DFT results

Task: estimate the r2SCAN-L result for Y6ScGaN8 [P2/m].
Answer: onset of the high-absorption region (α ≥ 10/μm) 1.579 eV, optical reflectivity at a wavelength of 589 nm 30.31 %, refractive index at 589 nm 3.183, extinction coefficient at 589 nm 0.879, refractive index at 193 nm 2.445 and extinction coefficient at 193 nm 1.458

Task: estimate the r2SCAN result for In₂Rh [Fm3̄m].
Answer: electronic DOS in a window of about ±0.2 eV centered on the Fermi energy 0.493 states/eV per atom, mean carrier speed at the Fermi energy 8.877 10⁵ m/s, arithmetic mean of the Voigt and Reuss shear moduli 31.49 GPa, isotropic Young's modulus in the Voigt–Reuss–Hill (VRH) scheme 86.02 GPa, elastic stiffness c11 148.3 GPa and elastic stiffness c12 85.91 GPa

Q: What does SevenNet-l3i5 (machine-learned potential) give for TiYH₆ [Fm3̄m]?
A: The arithmetic mean of the Voigt and Reuss shear moduli is 18.72 GPa, the isotropic Young's modulus in the Voigt–Reuss–Hill (VRH) scheme is 50.36 GPa, the elastic stiffness c11 is 125.1 GPa, the elastic stiffness c12 is 18.85 GPa, the elastic stiffness c44 is 7.62 GPa and the ν_H is 0.345.

Task: estimate the optPBE-vdW result for Ag₂NiFe [P4mm] (lattice fixed to that of FeNiCu₂).
Answer: magnetic moment per atom 0.72 Bohr magnetons per atom